- β-silicon nitride, Si-on-N antisite defect, charge +2, spin 1/2, on the N site with 3 Si at a mean 1.73 Å, about C1 symmetry, nucleus: Si with 4 N at 1.71 to 1.87 Å, 2.91 Å from the atom with the most spin: r²SCAN on HSE06 geometries net spin within the atom's Voronoi cell 0.005 electrons
- diamond cubic Si (Fd-3m), C on Si's site next to interstitial Co, charge 0, spin 1/2, about C2v symmetry, nucleus: Si with 4 Si at 2.35 to 2.46 Å and 1 Co at 2.66 Å, 2.66 Å from the atom with the most spin, mean of 4 alike: DD-PBE0 on HSE06 geometries net spin within the atom's Voronoi cell -0.008 electrons
- 4H-SiC (P63mc), Ti on Si's site, 4H polytype, charge -1, spin 1/2, on the quasi-cubic site of Si, about C1 symmetry, nucleus: Si with 4 C at 1.84 to 1.90 Å, 3.18 Å from the atom with the most spin, the lower in isotropic coupling's size of 2 such: PBEsol on HSE06 geometries (remark: not fully relaxed; sensitive to the k-mesh) net spin within the atom's Voronoi cell 0.015 electrons
- cubic gallium phosphide, P interstitial, charge 0, spin 1/2, about Cs symmetry, nucleus: Ga with 4 P at 2.24 to 2.40 Å, 2.24 Å from the atom with the most spin: DD-PBE0 on HSE06 geometries net spin within the atom's Voronoi cell 0.012 electrons
- alpha-quartz SiO2 (P3221), C on Si's site next to C on Si's site, charge +1, spin 1/2, about C1 symmetry, nucleus: Si with 4 O at 1.60 to 1.66 Å, 1.66 Å from the atom with the most spin: DD-PBE0 on HSE06 geometries net spin within the atom's Voronoi cell 0.000 electrons
- hexagonal lanthanum oxide, substitutional C on the O site, charge -1, spin 1/2, on the O site with 6 La at a mean 2.73 Å, about D3d symmetry, nucleus: La with 6 O at 2.39 to 2.78 Å and 1 C at 2.73 Å, 2.73 Å from the atom with the most spin, mean of 6 alike: PBEsol on HSE06 geometries net spin within the atom's Voronoi cell 0.024 electrons
- ordered Hf0.5Zr0.5O2 (Pc, monoclinic), H–F complex (H_i–F_O), polar orthorhombic phase, Hf and Zr in alternate (001) planes, charge -1, spin 1/2, on the O site with 1 Hf and 2 Zr at a mean 2.11 Å, about C1 symmetry, nucleus: Hf with 7 O at 2.04 to 2.25 Å, 3.45 Å from the atom with the most spin: PBEsol on HSE06 geometries (remark: this charge is never the stable one) net spin within the atom's Voronoi cell 0.007 electrons
- monoclinic hafnium oxide (P2_1/c, monoclinic), F–C complex (F_i–C_O), charge 0, spin 1/2, on the O site with 3 Hf at a mean 2.08 Å, about C1 symmetry, nucleus: Hf with 7 O at 2.09 to 2.27 Å and 1 C at 2.21 Å, 2.21 Å from the atom with the most spin: DD-PBE0 on HSE06 geometries (remark: a lower, rearranged state exists) net spin within the atom's Voronoi cell -0.012 electrons
- zinc blende Si0.5Ge0.5, B interstitial defect, an ordered alloy, charge 0, spin 1/2, about Cs symmetry, nucleus: Si with 4 Ge at 2.40 to 2.46 Å, 5.85 Å from the atom with the most spin: HSE06 (remark: this charge is never the stable one) net spin within the atom's Voronoi cell 0.038 electrons, local s-channel spin population (PAW-sphere projection) 0.006 electrons, p-orbital spin population in the atom's PAW sphere 0.013 electrons
- ZB indium phosphide, vacancy on the In sublattice, charge -2, spin 1/2, about C3v symmetry, nucleus: In with 4 P at 2.55 to 2.58 Å, 2.56 Å from the atom with the most spin, mean of 3 alike: HSE06 net spin within the atom's Voronoi cell 0.005 electrons, local s-channel spin population (PAW-sphere projection) -0.004 electrons, p-orbital spin population in the atom's PAW sphere -0.004 electrons, d contribution to the site's PAW-sphere spin magnetisation 0.009 electrons
- Si2N2O (Cmc21), Cu on Si's site, charge 0, spin 3/2, about C1 symmetry, nucleus: Si with 1 O at 1.61 Å and 3 N at 1.71 to 1.77 Å, 3.16 Å from the atom with the most spin: HSE06 net spin within the atom's Voronoi cell 0.004 electrons, local s-channel spin population (PAW-sphere projection) -0.003 electrons, p-orbital spin population in the atom's PAW sphere -0.007 electrons, d contribution to the site's PAW-sphere spin magnetisation 0.006 electrons
- HfSiO4 (hafnium silicate) (I4_1/amd, tetragonal), vacancy on the O sublattice, charge +1, spin 1/2, about Cs symmetry, nucleus: O with 1 Si at 1.66 Å and 2 Hf at 2.14 to 2.26 Å, 3.88 Å from the atom with the most spin: r²SCAN on HSE06 geometries (remark: this charge is never the stable one) net spin within the atom's Voronoi cell 0.030 electrons
- InGaZnO4 (IGZO) (P2/m, monoclinic), O–Ga complex (O_i–Ga_Zn), Ga and Zn ordered in rows, charge 0, spin 1/2, about C1 symmetry, nucleus: O with 2 Ga at 1.81 to 1.88 Å, part of the defect and with the most spin: r²SCAN on HSE06 geometries (remark: this charge is never the stable one) net spin within the atom's Voronoi cell 0.523 electrons